DFT results

Cs4FeO3 (P-1)
functional: HSE
theoretical widest gap near the Fermi level: 1.921 eV
theoretical gap between filled and empty levels: 1.921 eV
largest spin moment on one atom: 3.407 μB

Fe5Sn (P-3m1)
functional: LDA
density of states within about 0.4 eV of the Fermi level: 0.913 states/eV per atom
spin polarisation near the Fermi level: -12.74 %
largest spin moment on one atom: 2.343 μB

BeAg2SiS4 (I-4)
functional: mBEEF
theoretical widest gap near the Fermi level: 2.906 eV
theoretical gap between filled and empty levels: 2.906 eV

Fe2LaSi (R-3m)
functional: r²SCAN
magnetic moment: 0.88 μB per atom

C6Si5Sn (Pmm2)
functional: LAK
theoretical widest gap near the Fermi level: 1.573 eV
theoretical gap between filled and empty levels: 1.573 eV

CoFe3Ni3Pd (Pmm2)
functional: PET-OMat-S (machine-learned potential)
volume: 11.7 Å³ per atom

Ba2Cu5LaS6 (C2/m), Cl_S defect (3-fold site), substituted fraction x = 1/12
functional: GGA-PBEsol
remark: doubtful: it relaxed to a cell whose proportions differ from the given one's by over 8%
substitution energy: 0.54 eV

La2Rh3GaSi4 (P-4m2), neutral Si interstitial, 30-atom cell
functional: GGA-PBEsol
density of states within about 0.4 eV of the Fermi level: 0.468 states/eV per atom

Ni9Sc2V (P4/mmm), Nb_V defect, substituted fraction x = 1/4
functional: r²SCAN
substitution energy: -0.22 eV

CuO8P2Sr2 (C2/m), (001) slab, 6.3 Å thick
functional: PBEsol+SOC
remark: not the ground state
electron affinity: 4.97 eV

ordered In0.2Ga0.8P (R3m)
functional: HSE
theoretical smallest direct gap: 2.052 eV

AlAuTi (F-43m)
functional: LDA
electron effective mass: 0.61 electron masses